Calculations on FeCoB2 (space group Pmn21) with GGA-PBEsol yield a D(E) averaged from about 0.2 eV below to about 0.2 eV above EF of 0.631 states/eV per atom, a spin polarization P close to the Fermi level of -68.16 % and a max. atomic spin moment ms of 1.059 μ_B.

With r2SCAN+rVV10, we obtain for the point defect Ni_Fe in monoclinic Fe2TeSO8F2 (space group C2, No. 5) (1 in 4) a net spin magnetization integrated over the cell of 4 μ_B and a max. atomic spin moment ms of 3.909 μ_B.

Calculations on the (11-20) surface of WAlN2 (space group P3m1) (5.9 Å film) with GGA-PBEsol yield an E_vac − E_CBM of 3.6 eV.

With GGA-PBE, we obtain for Li2CdSiGe2 (space group R3m) a volume per atom of 19 Å^3/atom.

Calculations on tetragonal PtAg (space group P4/mmm, No. 123) with PET-OMat-S (machine-learned potential) yield a volume per atom of 17 Å^3/atom.

Calculations on the (110) face of orthorhombic Fe2CoNi (space group Pmmm, No. 47) (8.2 Å film) with GGA-PBEsol yield a D(E) averaged from about 0.2 eV below to about 0.2 eV above EF of 1.141 states/eV per atom, a spin polarization P close to the Fermi level of -70.85 % and a max. atomic spin moment ms of 2.833 μ_B.

With MS2, we obtain for the (010) face of monoclinic Pb5SnSe6 (space group C2/m, No. 12) (19.3 Å film) (remark: doubtful: it includes the strain energy of another functional's geometry) a surface energy σ of 0.4 J/m2.

With PBE+D3(BJ), we obtain for SnPtS4 (space group P2/m) a volume per atom of 20 Å^3/atom.

With GGA-PBE, we obtain for the (11-20) face of rhombohedral CaGa2As2 (space group R-3m, No. 166) (6.1 Å film) a surface energy σ of 0.7 J/m2.

Calculations on a sheet of ZnGeBr6 (space group R3) (1 layer) with PBE+D3(BJ) yield an ionization energy of 6.9 eV.

With MS2, we obtain for the (10-10) face of hcp aluminium (12.4 Å film) a D(E) averaged from about 0.4 eV below to about 0.4 eV above EF of 0.470 states/eV per atom.

With GGA-PBE, we obtain for Ti3O5 (space group Cmcm) (remark: doubtful: it includes the strain energy of another functional's geometry) a formation energy per atom of -3.0 eV per atom. In the lab, Ti3O5 (α) shows a formation enthalpy of -2460 kJ/mol, or -3.187 eV/atom (298 K).